Crystal, Space group, Functional, Remark, Transverse sound velocity v_t of the polycrystalline aggregate [km/s], Elastic-constant Debye temperature T_D [K]
CaMgRu2O6, P312, MACE-MPA-0 (machine-learned potential), not the ground state, 2.914, 419.3
Cd1 Pb4 S1 Se1 Te3, #8, PET-OMat-S (machine-learned potential), -, 1.378, 145.7
Mg-Ta-Ti-Os compound Mg3Ta2TiOs6, #65, r2SCAN meta-GGA, -, 2.592, 347.2
Ta-Ti-W-Mo compound TaTiW2Mo2, #139, r2SCAN meta-GGA, -, 2.329, 309.9